Computed values

According to M06-SX, InGaP2 [P3m1] has a theoretical band-gap energy of 1.5 eV. As measured, InGaP2 (phase not stated) has a band gap of 1.83 eV (p-type).
At the PBEsol level, RuCuP [F-43m] shows a theoretical band-gap energy of 0.0 eV.
At the optB88-vdW level, Ta4Nb4NiPd3 [I4mm] (at 6 GPa) shows a theoretical band-gap energy of 0.0 eV.
According to WC, CaHOF [R3m] (+1.6% biaxial strain parallel to (0001), zero out-of-plane strain) has a theoretical band-gap energy of 5.0 eV.
According to r2SCAN+D3(BJ)-ATM, Hf3WO8 [Immm] has a theoretical band-gap energy of 0.0 eV.
According to r2SCAN, Sc3ZnC [Pm-3m] has a theoretical band-gap energy of 0.0 eV.
At the PBEsol level, Hf3ZrTi2N6 [P-6m2] shows a theoretical band-gap energy of 0.0 eV.
At the optB88-vdW level, Sc2Pt2BiSb [P-4m2] shows a theoretical band-gap energy of 0.0 eV.
At the HSE06 level, P2Te5 [Fdd2] shows a theoretical band-gap energy of 1.0 eV.
According to optB86b-vdW, Ta2Nb2Pt [Cm] (uniaxial strain ε = +1.2% along [010]) has a theoretical band-gap energy of 0.0 eV.
According to HSE12s, TiSiC2 [P-4m2] (uniaxial strain ε = -1% along [001]) has a theoretical band-gap energy of 1.1 eV.
At the HSE06 level, Sn2GeSi [P-4m2] shows a theoretical band-gap energy of 0.6 eV.
According to MS-B86bl, Hf3PtSe8 [P-3m1] (+1.6% biaxial strain parallel to (0001), zero out-of-plane strain) has a theoretical band-gap energy of 0.4 eV.
At the GW (G0W0@r2SCAN) level, HgInPTe [R3m] (on the lattice of HgInPSe) shows a theoretical band-gap energy of 0.5 eV.
According to HSE06, NaIBr6 [R-3] has a theoretical band-gap energy of 2.7 eV.
At the HSE06 level, MgHgS2 [R3m] (at 2 GPa) shows a theoretical band-gap energy of 1.7 eV.
At the DD-RSH-CAM level, BeZn3SeTeS2 [Pmm2] shows a theoretical band-gap energy of 2.4 eV.
According to PBEsol, Al6P3As2Sb [P-4m2] has a theoretical band-gap energy of 0.5 eV.
At the HSE06+D3(BJ) level, Hf2ZrSe6 [R-3] shows a theoretical band-gap energy of 0.7 eV.
At the B3LYP level, B5PAsSb3 [R3m] shows a theoretical band-gap energy of 1.8 eV.
According to HSE06, SnGe6Si [I-4] (+2% biaxial strain parallel to (001)) has a theoretical band-gap energy of 0.4 eV.
According to evGW@r2SCAN, GaAl3BAs5 [R3m] (at the lattice parameters of InAl3BAs5) has a theoretical band-gap energy of 1.1 eV.
At the r2SCAN+SOC level, CaZnSi [C2/m] (at the lattice parameters of CaZnAl) shows a theoretical band-gap energy of 0.0 eV.
At the LDA level, LiCd2GaSe4 [I-4] shows a theoretical band-gap energy of 1.1 eV.
At the HSE06 level, HfSn3O8 [P-4m2] (uniaxial strain ε = -1.5% along [001]) shows a theoretical band-gap energy of 4.0 eV.
According to HSE03, Ti4W [I4/m] has a theoretical band-gap energy of 0.0 eV.
At the PBE0 level, rock-salt strontium selenide shows a theoretical band-gap energy of 3.7 eV. Measurements on it find an optical gap of 3.73 eV (NaCl type, 300 K, absorption edge).
At the rSCAN level, SrBrCl [P4/mmm] ((2,2) superlattice) shows a theoretical band-gap energy of 4.5 eV.
At the r2SCANh level, Ag2CdSnS2Se2 [Fmm2] shows a theoretical band-gap energy of 0.9 eV.
At the r2SCAN+SOC level, RuNi [Pmmn] shows a theoretical band-gap energy of 0.0 eV.
According to LDA, Mg3CdO4 [Cmmm] (at 5 GPa) has a theoretical band-gap energy of 2.4 eV.
According to LDA, silica [Ima2] has a theoretical band-gap energy of 5.6 eV. When SiO2 (amorphous, fused silica) is measured, the band gap is 8.9 eV.